wurtzite Al0.67Sc0.33N with Ca on 4.17% of the cation sites and Ti on 4.17% of the cation sites, stress-free, one quasi-random Al28Sc16Ti2Ca2N48 cell
functional: r²SCAN+rVV10
mean Born effective charge of calcium at right angles to the c axis: 2.13 e
mean BEC of Ca along c: 2.11 e
mean Born effective charge of nitrogen at right angles to the c axis: -2.80 e
mean BEC of N along c: -2.97 e